Calculated properties

When a (100) slab of Ac$_2$MgO$_4$ (space group I4/mmm, no. 139) (9.8-Å-thick slab) is calculated with HISS, the ionization energy is 4.95 eV. When a Cl dopant on a S site (site 2 of 2) in Y$_3$Ca$_2$S$_6$ (space group C2/m, no. 12) (1 in every 18 substituted) is calculated with OFR2, the density of states within about 0.4 eV of the Fermi level is 0.304 states/eV per atom. When a (010) slab of NiPS (space group P2$_1$/c, no. 14) (8.2-Å-thick slab) is calculated with HSE12s, the work function is 5.63 eV. We ran DFT (r2SCAN) on Al$_7$Ga$_7$O$_{13}$F (space group R3, no. 146) and found that its density of states within about 0.4 eV of the Fermi level is 0.096 states/eV per atom. When Sn substituting for W in WRh3 (space group P63/mmc) (1 in 6) is calculated with DFT (PBEsol), the density of states within about 0.4 eV of the Fermi level is 0.692 states/eV per atom. When a (110) slab of AlAu (space group P4/nmm, no. 129) (10.0-Å-thick slab) is calculated with DFT (r2SCAN), the density of states within about 0.2 eV of the Fermi level is 0.221 states/eV per atom. We ran DFT (r2SCAN) on a neutral Ti vacancy (site 1 of 3) in Ti5Ru4Zn (space group P4/mmm) (40-atom cell, from the pure elements) (remark: doubtful) and found that its defect formation energy is 4.26 eV. When a Sn dopant on a Sb site in Ga$_3$PAsSb (space group P2$_1$, no. 4) (1 in every 8 substituted) is calculated with hybrid DFT (HSE06) (remark: doubtful), the substitution energy is 1.10 eV. When a C dopant on a P site (6-fold site) in Co$_6$TiP$_4$ (space group P$\bar{6}$m2, no. 187) (1 in every 12 substituted) is calculated with r²SCAN+rVV10, the substitution energy is 2.57 eV. When a (11$\bar{2}$0) slab of YSiO (space group R$\bar{3}$m, no. 166) (7.5-Å-thick slab) is calculated with EV93, the ionization energy is 3.28 eV. We ran hybrid DFT (HSE06) on a Te dopant on a S site (site 1 of 2) in SnS (space group P4/m, no. 83) (1 in every 16 substituted) (remark: doubtful: it includes the strain energy of another functional's geometry) and found that its substitution energy is 0.44 eV. We ran optB88-vdW on a sheet of Pt2S3Se (space group Cm) (1 layer) (remark: doubtful: it includes the strain energy of another functional's geometry) and found that its energy of formation is -0.37 eV/atom. We ran DFT (r2SCAN) on CaPtPdGe2 (space group I-4m2) and found that its volume is 18.8 Å³/atom. We ran DFT (r2SCAN) on PtScY (space group P31m, no. 157) and found that its lattice constant a is 7.093 Å and its lattice constant c is 4.666 Å. We ran hybrid DFT (HSE06) on the neutral La vacancy (next to 1 As, 2 Bi and 3 Se) in BiLa$_4$AsSe$_2$ (space group P2/m, no. 10) (32-atom supercell) and found that its density of states within about 0.4 eV of the Fermi level is 0.283 states/eV per atom. When a Zn dopant on a Co site in CoAsO$_4$ (space group Pnc2, no. 30) (1 in every 4 substituted) is calculated with r²SCAN+rVV10, the net spin moment of the cell is 1 μB and the largest spin moment on one atom is 0.272 μB. When ordered Nb$_3$Se$_{1.5}$S$_{0.5}$ (space group Amm2, no. 38) is calculated with rev-vdW-DF2, the volume is 19.0 Å³/atom. When a Sn dopant on a Sb site in Pt$_5$Mg$_2$Sb (space group Pbam, no. 55) (1 in every 4 substituted) is calculated with DFT (r2SCAN), the lattice constant a is 5.649 Å, the lattice constant b is 11.11 Å, the lattice constant c is 4.054 Å, the mean distance from the doped site to its 12 nearest neighbours is 2.855 Å and the change in volume per atom is -0.230 %. When a (010) slab of Al$_2$Si$_2$O$_7$ (space group P2$_1$/c, no. 14) (14.0-Å-thick slab) is calculated with LAK, the ionization energy is 8.25 eV. When Ti3MoIr2 (space group Cmmm) is calculated with DFT (PBEsol), the lowest optical phonon at the zone centre (negative if imaginary) is 112.2 cm⁻¹. When the neutral Ga vacancy (next to 3 As and 1 P) in Ga$_3$P$_2$As (space group Pmn2$_1$, no. 31) (24-atom host supercell, chemical potentials taken from the elemental phases) is calculated with DFT (r2SCAN), the defect formation energy is 3.96 eV. We ran PET-MAD-S 1.6 (machine-learned potential) on an As dopant on a Te site in PtTe (space group R$\bar{3}$m, no. 166) (1 in every 14 substituted) (remark: doubtful: it includes the strain energy of another functional's geometry) and found that its substitution energy is 0.36 eV. When the (100) surface of SrAg4Ge2 (space group Cmmm) (8.8 Å film) is calculated with HISS, the computed band gap is 0.00 eV. When ordered Al$_{0.125}$In$_{0.375}$Ga$_{0.5}$P$_{0.75}$Sb$_{0.25}$ (space group Pm, no. 6) is calculated with PET-OMat-S (machine-learned potential), the longitudinal speed of sound in a polycrystal is 4.794 km/s, the transverse speed of sound in a polycrystal is 2.703 km/s and the elastic Debye temperature is 305.8 K.